1. ordered Ba0.5Sr0.5GaF5 (C2): HSE06 electron effective mass 0.56 m_e
2. ordered ZrNBr0.5I0.5 (Pmm2): LDA electron effective mass 0.41 m_e
3. SnPb2SSe2 (P-3m1): r2SCAN (remark: doubtful: the gap is so narrow that the bands may be inverted) electron effective mass 0.12 m_e
4. ZrPt2Se5Te (Cm): r²SCAN+rVV10 (remark: doubtful) electron effective mass 0.57 m_e
5. Ag3KRb2Sb2 (R-3m), -1% biaxial strain in the (10-10) plane: PBEsol electron effective mass 0.32 m_e
6. Cu6TaVTe8 (P-4m2), +3% biaxial strain in the (110) plane, other dimensions held: PBEsol electron effective mass 1.14 m_e
7. pyrochlore In2Si2O7, +3.6% shear strain between [001] and [110]: PBEsol electron effective mass 0.27 m_e
8. Li14P2N6O3 (P-3), -2.4% biaxial strain in the (0001) plane: PBEsol electron effective mass 0.70 m_e
9. Be3Zn3Se4Te2 (P3m1): r2SCAN electron effective mass 0.20 m_e
10. PdBa2S (R-3m): r2SCAN electron effective mass 0.34 m_e
11. SnF4 (C2/c): HSE06+D3(BJ) electron effective mass 0.45 m_e
12. In6Se5S (P3m1): r²SCAN+D3(BJ) electron effective mass 0.13 m_e
13. NaAgO2 (Cmcm): TPSS electron effective mass 0.75 m_e
14. C10H6O2 (P-1): HSE06+D3 electron effective mass 2.30 m_e
15. C16H22N2O4S (P1), at 4 GPa: optB88-vdW electron effective mass 0.77 m_e
16. CoNbSi (F-43m): WC electron effective mass 0.21 m_e